Simulation summary

Q: What does r2SCAN give for Ag2YBiS4 (space group R-3m)?
A: The maximum eigenvalue of the hole effective-mass tensor is 1.02 m_0, the VB1–VB2 splitting at the VBM is 0.73 eV and the complexity factor N_v*K* for holes is 17.7.

Task: estimate the r2SCAN+rVV10 result for CaMn2Sb2 (space group P-3m1).
Answer: maximum eigenvalue of the hole effective-mass tensor 1.16 m_0, VB1–VB2 splitting at the VBM 0.00 eV, minimum energy separation to the next conduction band for states near the CBM 0.65 eV and smallest energy separation to the next band among states near the valence band maximum 0.00 eV

Q: What does r2SCAN give for TlHS (space group Cmc2_1)?
A: The maximum eigenvalue of the hole effective-mass tensor is 1.62 m_0, the density of states effective mass of holes m_dh is 0.97 m_0, the VB1–VB2 splitting at the VBM is 0.23 eV and the smallest energy separation to the next band among states near the valence band maximum is 0.00 eV.

Task: estimate the r2SCAN result for BaSn2O3 (space group R-3m).
Answer: maximum eigenvalue of the hole effective-mass tensor 0.57 m_0, VB1–VB2 splitting at the VBM 2.00 eV, minimum energy separation to the next conduction band for states near the CBM 0.00 eV, smallest energy separation to the next band among states near the valence band maximum 1.91 eV, energy of the lowest opposite-spin conduction state above the conduction band minimum 0.00 eV and absolute VBM offset between spin channels 0.00 eV

Q: What does r2SCAN give for SrBe2N2 (space group I4/mcm)?
A: The maximum eigenvalue of the hole effective-mass tensor is 13.17 m_0, the density of states effective mass of holes m_dh is 6.55 m_0, the VB1–VB2 splitting at the VBM is 0.48 eV, the smallest energy separation to the next band among states near the valence band maximum is 0.10 eV and the limited electron density-of-states effective mass is 0.48 m_0.

Q: What does r2SCAN give for Mg2SnS4 (space group I-4)?
A: The maximum eigenvalue of the hole effective-mass tensor is 4.18 m_0, the VB1–VB2 splitting at the VBM is 0.51 eV, the smallest direct gap between the first and second conduction bands near the band edge is 1.15 eV, the smallest energy separation to the next band among states near the valence band maximum is 0.00 eV, the energy of the lowest opposite-spin conduction state above the conduction band minimum is 0.00 eV and the absolute VBM offset between spin channels is 0.00 eV.

Q: What does r2SCAN give for sulvanite-type Cu3VSe4?
A: The maximum eigenvalue of the hole effective-mass tensor is 0.76 m_0, the VB1–VB2 splitting at the VBM is 0.00 eV and the n-type Fermi surface complexity factor N_v*K* is 2.9.

Q: What does a calculation of effective masses (r2SCAN on HSE06's structure, without spin-orbit coupling) give for SrHfN2 (space group P4/nmm)?
A: The maximum eigenvalue of the hole effective-mass tensor is 13.27 m_0, the VB1–VB2 splitting at the VBM is 0.00 eV, the minimum energy separation to the next conduction band for states near the CBM is 0.61 eV and the smallest energy separation to the next band among states near the valence band maximum is 0.00 eV.

Task: estimate the r2SCAN+rVV10 result for Li2ThN2 (space group P-3).
Answer: maximum eigenvalue of the hole effective-mass tensor 1.09 m_0, VB1–VB2 splitting at the VBM 0.09 eV, minimum energy separation to the next conduction band for states near the CBM 0.00 eV, smallest energy separation to the next band among states near the valence band maximum 0.07 eV, energy of the lowest opposite-spin conduction state above the conduction band minimum 0.00 eV and absolute VBM offset between spin channels 0.00 eV

Q: What does r2SCAN+rVV10 give for AsSeI (space group P2_12_12_1)?
A: The maximum eigenvalue of the hole effective-mass tensor is 2.109 m_0, the VB1–VB2 splitting at the VBM is 0.06 eV and the limited electron density-of-states effective mass is 1.35 m_0.

Task: estimate the r2SCAN result for Zn2SnO4 (space group Pbam).
Answer: maximum eigenvalue of the hole effective-mass tensor 4.50 m_0 and VB1–VB2 splitting at the VBM 0.15 eV

Task: estimate the r2SCAN result for LaCrO3 (space group Pnma).
Answer: maximum eigenvalue of the hole effective-mass tensor 6.35 m_0, VB1–VB2 splitting at the VBM 0.00 eV, minimum energy separation to the next conduction band for states near the CBM 0.00 eV, smallest energy separation to the next band among states near the valence band maximum 0.00 eV, energy of the lowest opposite-spin conduction state above the conduction band minimum 0.00 eV and absolute VBM offset between spin channels 0.00 eV

Q: What does r2SCAN give for K2O2 (space group Cmce)?
A: The maximum eigenvalue of the hole effective-mass tensor is 12.23 m_0, the VB1–VB2 splitting at the VBM is 0.03 eV, the minimum energy separation to the next conduction band for states near the CBM is 1.00 eV and the smallest energy separation to the next band among states near the valence band maximum is 0.00 eV.

Task: estimate the r2SCAN+rVV10 result for BeIn2Te4 (space group I-42m).
Answer: maximum eigenvalue of the hole effective-mass tensor 0.55 m_0, VB1–VB2 splitting at the VBM 0.00 eV, minimum energy separation to the next conduction band for states near the CBM 1.26 eV and smallest energy separation to the next band among states near the valence band maximum 0.00 eV

Q: What does r2SCAN+rVV10 give for HgCdGeSe4 (space group I-4)?
A: The maximum eigenvalue of the hole effective-mass tensor is 0.72 m_0, the VB1–VB2 splitting at the VBM is 0.00 eV, the minimum energy separation to the next conduction band for states near the CBM is 1.92 eV, the smallest energy separation to the next band among states near the valence band maximum is 0.00 eV and the heaviest directional mass among electrons and holes is 0.72 m_0.

Q: What does r2SCAN give for Na2AgSbS3 (space group Cm)?
A: The maximum eigenvalue of the hole effective-mass tensor is 11.36 m_0, the VB1–VB2 splitting at the VBM is 0.81 eV, the minimum energy separation to the next conduction band for states near the CBM is 0.44 eV, the smallest energy separation to the next band among states near the valence band maximum is 0.55 eV, the energy of the lowest opposite-spin conduction state above the conduction band minimum is 0.00 eV and the absolute VBM offset between spin channels is 0.00 eV.

Q: What does r2SCAN give for CdCN2 (space group R3m)?
A: The maximum eigenvalue of the hole effective-mass tensor is 1.43 m_0, the VB1–VB2 splitting at the VBM is 0.00 eV, the smallest direct gap between the first and second conduction bands near the band edge is 4.41 eV and the smallest energy separation to the next band among states near the valence band maximum is 0.00 eV.

Q: What does r2SCAN give for HgCd(CO3)2 (space group P2)?
A: The maximum eigenvalue of the hole effective-mass tensor is 5.19 m_0, the VB1–VB2 splitting at the VBM is 0.08 eV, the smallest direct gap between the first and second conduction bands near the band edge is 2.79 eV and the smallest energy separation to the next band among states near the valence band maximum is 0.08 eV.

Task: estimate the r2SCAN+rVV10 result for NaCdAs (space group P4/nmm).
Answer: maximum eigenvalue of the hole effective-mass tensor 1.37 m_0, VB1–VB2 splitting at the VBM 0.00 eV, minimum energy separation to the next conduction band for states near the CBM 1.20 eV, smallest energy separation to the next band among states near the valence band maximum 0.00 eV, average effective mass of the heavier carrier 0.38 m_0 and electron–hole directional contrast 2.4

Task: estimate the r2SCAN result for NaSrP (space group P-62m).
Answer: maximum eigenvalue of the hole effective-mass tensor 1.69 m_0, VB1–VB2 splitting at the VBM 0.23 eV, minimum energy separation to the next conduction band for states near the CBM 0.14 eV, smallest energy separation to the next band among states near the valence band maximum 0.15 eV, energy of the lowest opposite-spin conduction state above the conduction band minimum 0.00 eV and absolute VBM offset between spin channels 0.00 eV

Q: What does r2SCAN+rVV10 give for InSCl (space group Pmmn) (remark: or more)?
A: The maximum eigenvalue of the hole effective-mass tensor is 50 m_0.

Task: estimate the r2SCAN+rVV10 result for Sr2OI2 (space group Ibam).
Answer: maximum eigenvalue of the hole effective-mass tensor 3.89 m_0, VB1–VB2 splitting at the VBM 0.41 eV, minimum energy separation to the next conduction band for states near the CBM 1.17 eV, smallest energy separation to the next band among states near the valence band maximum 0.01 eV, energy of the lowest opposite-spin conduction state above the conduction band minimum 0.00 eV and absolute VBM offset between spin channels 0.00 eV

Q: What does r2SCAN give for SrCaPb (space group Pnma)?
A: The maximum eigenvalue of the hole effective-mass tensor is 2.05 m_0, the density of states effective mass of holes m_dh is 0.95 m_0, the VB1–VB2 splitting at the VBM is 0.39 eV, the smallest energy separation to the next band among states near the valence band maximum is 0.17 eV, the electron–hole directional contrast is 69.7 and the average effective mass of the heavier carrier is 0.43 m_0.

Task: estimate the r2SCAN+rVV10 result for ordered BSe0.5S0.5 (space group R3m).
Answer: maximum eigenvalue of the hole effective-mass tensor 1.49 m_0, VB1–VB2 splitting at the VBM 1.01 eV, minimum energy separation to the next conduction band for states near the CBM 0.60 eV and smallest energy separation to the next band among states near the valence band maximum 0.91 eV